Simulation summary

Within DFT-r2SCAN, AuLa4 in #87 is found to have a calculated band gap with SOC of 0.00 eV.

Within DFT-r2SCAN, Cr3FrSe3 in #176 is found to have an enthalpy of formation of -0.86 eV/atom.

Within DFT-r2SCAN, AsSbSc4Se2 in #10 is found to have a N(EF) including spin-orbit coupling of 0.46 per eV per atom.

Within r2SCAN+rVV10, C11H18O3 in #4 is found to have an average atomic basin volume of carbon from Bader analysis of 8.6 Å³, an average atomic basin volume of hydrogen from Bader analysis of 6.4 Å³ and an average atomic basin volume of oxygen from Bader analysis of 15.7 Å³.